DFT results

V7Rh [Im-3m], Cu substituting for Rh, 1 in 4 by r2SCAN+rVV10+SOC → ΔE_sub 2.01 eV
Ta2WGe3Si3 [C2], (001) surface, 6.6 Å film by r2SCAN → E_surf 2.04 J/m²
GeKS4Y [P21, #4], neutral V(K) defect, 28-atom cell, μ_i = μ_i(pure element) by optB88-vdW (remark: doubtful: it includes the strain energy of another functional's geometry) → formation enthalpy 4.17 eV
Ni6BSi2 [P31m], neutral B-on-Ni antisite (12-fold site), 27-atom cell, from the pure elements by SevenNet-l3i5 (machine-learned potential) → formation enthalpy 1.46 eV
GaMg2PtSr [I4mm, #107] by r2SCAN → atomic volume 23.0 A^3/atom
AuLa3Zn2 [P4/mmm, #123] by PBEsol → density of electronic states g(E) within roughly 0.2 eV on either side of the Fermi level 0.956 states/eV per atom, G_Hill 22.74 GPa, isotropic Young's modulus in the Voigt–Reuss–Hill (VRH) scheme 60.46 GPa, C11 80.30 GPa, C12 53.35 GPa, C13 47.75 GPa
Al5SnSr5 [P-6m2, #187], neutral V(Al) defect (6-fold site), 44-atom supercell by PBEsol → density of electronic states g(E) within roughly 0.4 eV on either side of the Fermi level 0.408 states/eV per atom
ordered SrAu2Ga1.5Al0.5 [C222, #21], Ag(Au) defect (site 3 of 3), sublattice concentration 1/12 by r2SCAN → ΔE_sub 1.07 eV
AuIn2NiPd(11-20) [P3m1, #156], slab thickness = 6.5 Å by HSE06 → computed energy gap 0.00 eV
Mg4Zr3TiO12 [P-1] by rSCAN → orientationally averaged effective hole mass (harmonic average) 0.913 m0
Sn6GaBi [P4/mmm] by r2SCAN → formation energy 0.24 eV/atom
Ag12Au2In5, (100)-oriented film, approximately 13 Å thick, indexed in the ordered unit cell, with Pd on the outermost In sites by r2SCAN → workfunction 4.40 eV